Computed values

Compound, Symmetry, Case, Functional, Remark, Result
Y3Ir2RhZn3, "P-62m, no. 189", "Pd substituting for Ir (PdIr), 25% Pd", WC, -, DOS near EF (about ±0.4 eV) 0.539 states/eV per atom
Co3Zn, P-6m2, "neutral Zn vacancy, 36-atom cell", r²SCAN+rVV10, -, DOS near EF (about ±0.4 eV) 0.800 states/eV per atom; near-EF spin polarization -60.01 %; highest spin moment of any atom 1.925 Bohr magnetons
Zr3Ni4Si2, "P31m, no. 157", "neutral Ni-site vacancy (VNi) (12-fold site), 27-atom cell", DFT (PBEsol), -, DOS near EF (about ±0.4 eV) 0.782 states/eV per atom
Ti2CPb, "C2/m, no. 12", -, DFT-LDA, -, DOS near EF (about ±0.4 eV) 0.596 states/eV per atom
ZrRhCuSi2, I-4m2, "Ag substituting for Cu, 1 in 5", r2SCAN meta-GGA, -, DOS near EF (about ±0.4 eV) 0.456 states/eV per atom
fcc nickel, -, "substitutional W impurity (WNi), 12.5% W", rMS-RPBEl, -, DOS near EF (about ±0.4 eV) 1.056 states/eV per atom; near-EF spin polarization -28.02 %; total magnetization of the cell 1.657 Bohr magnetons; highest spin moment of any atom 0.879 Bohr magnetons
HfZrSn2Se8, "P-1, no. 2", -, rVV10, doubtful: it relaxed to a cell whose proportions differ from the given one's by over 8%, DOS near EF (about ±0.4 eV) 0.393 states/eV per atom; polycrystalline shear modulus in the Voigt-Reuss-Hill approximation 12.92 GPa; Young's modulus (Voigt–Reuss–Hill average) 34.38 GPa; largest normal-mode wavenumber at the simulation cell's Brillouin-zone center 217.2 cm^-1; mixing energy relative to HfSnSe4 and ZrSnSe4 in the P-1 structure 0.104 meV atom⁻¹; ν_VRH 0.330
Ti5Al, "Cmmm, no. 65", -, DFT-LDA, -, DOS near EF (about ±0.4 eV) 1.327 states/eV per atom
W4MoC5, "P-6m2, no. 187", "Ta substituting for W (TaW) (site 1 of 2), 1 in 16", r2SCAN meta-GGA, -, DOS near EF (about ±0.4 eV) 0.191 states/eV per atom
ZrTi3V8, "P3m1, no. 156", "Hf substituting for Ti (Hf_{Ti}) (next to 1 Ti, 12 V and 3 Zr), 1 in 9", HSE06 hybrid DFT, -, DOS near EF (about ±0.4 eV) 1.100 states/eV per atom
Ba2SrMgO, "P4/mmm, no. 123", "Ca substituting for Ba (CaBa), 1 in 12", MS-PBEl, -, DOS near EF (about ±0.4 eV) 0.731 states/eV per atom
Au3SnP7, "P21/m, no. 11", -, DFT (PBEsol), -, DOS near EF (about ±0.4 eV) 0.075 states/eV per atom
YNi2Ga, "P63/mmc, no. 194", "neutral Ni-site vacancy (VNi), 32-atom cell", DFT (PBEsol), -, DOS near EF (about ±0.4 eV) 0.612 states/eV per atom
Zr3AlC, "Cmcm, no. 63", -, HSE06 hybrid DFT, -, DOS near EF (about ±0.4 eV) 0.499 states/eV per atom
Hf5C3Sn2, C2/m, "P substituting for C (site 2 of 2), 1 in 9", r²SCAN+D3(BJ)+SOC, -, DOS near EF (about ±0.4 eV) 0.302 states/eV per atom
NiGa2Al, "P21/m, no. 11", -, DFT (PBEsol), -, DOS near EF (about ±0.4 eV) 0.272 states/eV per atom